r2SCAN with HSE06 band edges predicts that Pb on Zr's site in Pb4Zr3TiO12 (P1) (site 1a at 0.64 0.69 0.88) has a unpaired electrons (charge +1) of 1, a unpaired electrons (charge 0) of 0.00 and a unpaired electrons (charge -2) of 0.00.
r2SCAN with HSE06 band edges predicts that the nitrogen self-interstitial in Mg₃N₂ (#206) has a unpaired electrons (charge +1) of 2, a unpaired electrons (charge 0) of 1 and a unpaired electrons (charge -1) of 0.00.
r2SCAN with HSE06 band edges predicts that a substitutional vanadium impurity at the tellurium site in BaTe₄O₉ (#15) (8f (0.11, 0.17, 0.28)) (remark: further charges may be stable) has a unpaired electrons (charge +1) of 0.00, a unpaired electrons (charge 0) of 1, a unpaired electrons (charge -2) of 1 and a unpaired electrons (charge -3) of 0.00.
r2SCAN with HSE06 band edges gives P vacancy in Al2AsP (P-4m2) (remark: further charges may be stable) a unpaired electrons (charge +3) of 0.00, a unpaired electrons (charge +1) of 0.00, a unpaired electrons (charge 0) of 1 and a unpaired electrons (charge -1) of 0.00.
r2SCAN+rVV10 with HSE06 band edges predicts that Ni on Ge's site in orthorhombic GeS (Pnma) (remark: further charges may be stable) has a unpaired electrons (charge 0) of 2, a unpaired electrons (charge -1) of 1 and a unpaired electrons (charge -3) of 1.
r2SCAN with HSE06 band edges gives a substitutional iron impurity at the lithium site in Li₈N₂Se (#109) (4a site at (0, 0, 0.42)) a unpaired electrons (charge +3) of 4, a unpaired electrons (charge +2) of 5, a unpaired electrons (charge +1) of 4 and a unpaired electrons (charge 0) of 3.
r2SCAN+rVV10 with HSE06 band edges gives a substitutional nitrogen impurity at the sulfur site in SrS₃ (#41) (8b site (0.14, 0.17, 0.64)) (remark: further charges may be stable) a unpaired electrons (charge 0) of 1 and a unpaired electrons (charge -1) of 0.00.
r2SCAN+rVV10 with HSE06 band edges predicts that I on Te's site in Au3NbTe4 (P-43m) has a unpaired electrons (charge +1) of 0.00 and a unpaired electrons (charge 0) of 1.
r2SCAN with HSE06 band edges predicts that the tellurium self-interstitial in V₂Te₂O₉ (#14) has a unpaired electrons (charge +4) of 0.00, a unpaired electrons (charge +3) of 1, a unpaired electrons (charge +2) of 0.00 and a unpaired electrons (charge 0) of 2.
r2SCAN with HSE06 band edges predicts that a substitutional manganese impurity at the magnesium site in Mg₂HgZnS₄ (#121) (remark: Its formation energy is below zero at every Fermi level, so either the crystal takes up this defect in bulk, or a competing phase that would limit it isn't listed) has a unpaired electrons (charge +2) of 3, a unpaired electrons (charge +1) of 4 and a unpaired electrons (charge 0) of 5.
r2SCAN+rVV10 with HSE06 band edges predicts that Sr vacancy in SrLaAgSe2S (Cmcm) has a unpaired electrons (charge -1) of 1 and a unpaired electrons (charge -2) of 0.00.
r2SCAN with HSE06 band edges predicts that a substitutional chlorine impurity at the oxygen site in Zn₄V₂O₉ (#4) (2a site at (0.01, 0.18, 0.08)) has a unpaired electrons (charge +1) of 0.00 and a unpaired electrons (charge 0) of 1.
r2SCAN+rVV10 with HSE06 band edges predicts that a substitutional vanadium impurity at the zirconium site in Zr₃Sn₂Se₈ (#12) (4h position, fractional coordinates 0, 0.26, 0.5) (remark: further charges may be stable) has a unpaired electrons (charge 0) of 1, a unpaired electrons (charge -1) of 2 and a unpaired electrons (charge -2) of 3.
r2SCAN with HSE06 band edges predicts that a substitutional magnesium impurity at the gallium site in Ag₂GaAlS₄ (#82) (remark: further charges may be stable) has a unpaired electrons (charge 0) of 1 and a unpaired electrons (charge -1) of 0.00.
r2SCAN+rVV10 with HSE06 band edges predicts that a substitutional nitrogen impurity at the sulfur site in Tl₃Cu₃Ta₂S₈ (#5) (direct coordinates 0.17 1.0 0.93, Wyckoff symbol 4c) (remark: further charges may be stable) has a unpaired electrons (charge 0) of 1 and a unpaired electrons (charge -1) of 0.00.
r2SCAN with HSE06 band edges predicts that a substitutional fluorine impurity at the oxygen site in alpha-AlAsO₄ (direct coordinates 0.11 0.7 0.28, Wyckoff symbol 6c) has a unpaired electrons (charge +1) of 0.00, a unpaired electrons (charge 0) of 1 and a unpaired electrons (charge -1) of 0.00.
r2SCAN with HSE06 band edges gives antisite tungsten on the zinc sublattice in cation-ordered wurtzite Zn₃WN₄ (4b site (0.25, 0.33, 0.5)) a unpaired electrons (charge +4) of 0.00, a unpaired electrons (charge +3) of 1, a unpaired electrons (charge +2) of 2, a unpaired electrons (charge +1) of 1, a unpaired electrons (charge -1) of 1 and a unpaired electrons (charge -2) of 0.00.
r2SCAN with HSE06 band edges gives a barium vacancy defect in BaBi₂B₄O₁₀ (#14) (remark: further charges may be stable) a unpaired electrons (charge +4) of 0.00, a unpaired electrons (charge +2) of 2, a unpaired electrons (charge -1) of 1 and a unpaired electrons (charge -2) of 0.00.
r2SCAN with HSE06 band edges predicts that N on O's site in Ba5Ta4O15 (P-3m1) (site 3e at 0.5 0 0) has a unpaired electrons (charge +1) of 2, a unpaired electrons (charge 0) of 1 and a unpaired electrons (charge -1) of 0.00.
r2SCAN with HSE06 band edges predicts that a substitutional arsenic impurity at the sulfur site in Cu₃PSe₂S₂ (#31) has a unpaired electrons (charge 0) of 1 and a unpaired electrons (charge -1) of 0.00.
r2SCAN+rVV10 with HSE06 band edges gives a substitutional nitrogen impurity at the carbon site in C₉H₂₁P (#2) (Wyckoff position 2i (0.22, 0.33, 0.44)) a unpaired electrons (charge +1) of 0.00, a unpaired electrons (charge 0) of 1 and a unpaired electrons (charge -1) of 0.00.
r2SCAN with HSE06 band edges gives antisite aluminum on the niobium sublattice in double perovskite Sr₂AlNbO₆ a unpaired electrons (charge +1) of 1, a unpaired electrons (charge 0) of 0.00, a unpaired electrons (charge -1) of 1 and a unpaired electrons (charge -2) of 0.00.
r2SCAN with HSE06 band edges gives the chromium self-interstitial in AgBiCr₂O₈ (#82) (remark: further charges may be stable; By its imaginary polar vibration the perfect crystal would distort at 0 K, and these numbers are for the undistorted form) a unpaired electrons (charge +5) of 1 and a unpaired electrons (charge 0) of 4.
r2SCAN with HSE06 band edges gives the magnesium self-interstitial in Mg₆Se₅S (#12) (remark: further charges may be stable) a unpaired electrons (charge +2) of 0.00 and a unpaired electrons (charge +1) of 1.